Computed values

According to GGA-PBEsol, substitutional Mn on the Fe site in FeLaCN (P4/nmm, No. 129) (on 1 of 8 sublattice sites) has a DOS near E_F (about ±0.4 eV) of 0.421 states/eV per atom, an electron spin polarization in an energy window around E_F of -15.57 %, a net spin magnetization integrated over the cell of 2.27 μ_B and a largest local spin magnetic moment μ_spin of 0.872 μ_B. According to HSE, a neutral Pt-on-Mg antisite in intermetallic MgPt2In (I4/mmm, No. 139) (pure-element reservoirs, 32-atom supercell) (remark: doubtful: it includes the strain energy of another functional's geometry) has a defect formation energy of 0.9 eV. According to optB88-vdW, substitutional Sc on the Ca site in intermetallic CaPt3Al2 (P6/mmm, No. 191) (25% Sc doping) (remark: doubtful) has a DOS near E_F (about ±0.4 eV) of 0.330 states/eV per atom. According to HSE, Fe substituting for W (next to 3 Se and 3 Te) in TaW3Se6Te2 (P-6m2) (1 in 9) (remark: doubtful: it includes the strain energy of another functional's geometry) has a substitutional energy of 1.9 eV. At the rVV10 level, a 2D sheet of CdSbI (P21/m, No. 11) (2 monolayers) shows an ionisation energy of 5.2 eV. At the HSE level, ordered Sr0.5Ca0.5AgO2 (P-1, No. 2) shows a V/N of 15 Å^3/atom. According to r²SCAN, the neutral Sb vacancy (next to 3 Ga and 1 In) in GaIn2PSb2 (P3m1, No. 156) (24-atom simulation cell) has an average outward displacement of the defect's nearest neighbors of -0.211 Å and a maximum host-atom displacement Δr_max of 0.623 Å. At the HSE level, magnesium lead selenide (MgPb7Se8) (C2/m, No. 12) shows a theoretical electronic band gap of 1.0 eV. At the PBEsol+DMFT level, a neutral In vacancy (site 2 of 2) in MnIn2GeO6 (R3) (40-atom cell) shows a largest persistent d-electron local moment in the paramagnet of 4.838 μ_B and a maximum instantaneous local moment of a d shell of 4.854 μ_B. According to HSE, Cr2Ti4TaNbN8 (C2/m) has a largest local spin magnetic moment μ_spin of 2.600 μ_B. According to GGA-PBEsol, the (100) face of gallium tantalum oxide (GaTaO4) (Pna21, No. 33) (film thickness 8.4 Å) has an ionisation energy of 7.2 eV. According to DFT-LDA, a neutral Ge vacancy (4-fold site) in Sr2Ni4AlGe3 (P-4m2) (30-atom cell, from the pure elements) (remark: doubtful: it includes the strain energy of another functional's geometry) has a defect formation energy of 3.2 eV. According to HSE, the (110) face of intermetallic SrLa2Ag (P4mm, No. 99) (film thickness 10.6 Å) has a DOS near E_F (about ±0.2 eV) of 0.907 states/eV per atom. At the revTPSS level, pyrite PtN2 (remark: doubtful: it includes the strain energy of another functional's geometry) shows an E_f of 0.5 eV per atom. At the r2SCAN+D3(BJ) level, intermetallic Nb2RhAu2 (Immm, No. 71) shows a DOS near E_F (about ±0.4 eV) of 0.675 states/eV per atom. At the OFR2 level, La3PdAl3Si2 (P31m) shows a DOS near E_F (about ±0.4 eV) of 0.477 states/eV per atom. At the PET-MAD-S 1.6 (machine-learned potential) level, Sc3AsS2 (P-3m1) shows an incompressibility of 90 GPa. At the GGA-PBEsol level, substitutional Ca on the Sr site (16-fold site) in strontium palladium phosphide (Sr2Pd5P2) (P4/mmm, No. 123) (on 1 of 8 sublattice sites) shows a substitutional energy of -0.2 eV. According to HSE, the neutral Li vacancy in ordered KLiS0.5Se0.5 (P4mm, No. 99) (pure-element reservoirs, 24-atom supercell) (remark: doubtful: it includes the strain energy of another functional's geometry) has a defect formation energy of 3.5 eV. At the HSE level, substitutional Fe on the Ir site in intermetallic Ir2Co3 (I4/mmm, No. 139) (on 1 of 10 sublattice sites) (remark: doubtful: the cells may be in different spin or electronic states, so their differences needn't come from the stated change) shows a DOS near E_F (about ±0.4 eV) of 0.520 states/eV per atom, an electron spin polarization in an energy window around E_F of -22.99 % and a net spin magnetization integrated over the cell of 38.37 μ_B. According to GGA-PBEsol, silver copper tin sulfide (Ag2CuSnS4) (I-4, No. 82) has an elastic modulus C33 of 82.68 GPa, an elastic modulus C44 of 24.09 GPa and a VRH Poisson's ratio of 0.391. According to SCAN+rVV10, substitutional S on the O site (next to 4 La) in pyrochlore Ir2La2O7 (on 1 of 28 sublattice sites) (remark: doubtful: it includes the strain energy of another functional's geometry) has a substitutional energy of 7.1 eV. At the r2SCAN+SOC level, a neutral Ga self-interstitial in intermetallic YGa5Al (P4/mmm, No. 123) (28-atom simulation cell) shows a DOS near E_F (about ±0.4 eV) of 0.362 states/eV per atom. At the GGA-PBEsol level, a neutral La vacancy (10-fold site) in La8Ge5Bi (I-4) (28-atom cell) (remark: doubtful: the average over energy may be far from the value at the Fermi level itself, and can even change the other way) shows a DOS near E_F (about ±0.4 eV) of 0.656 states/eV per atom.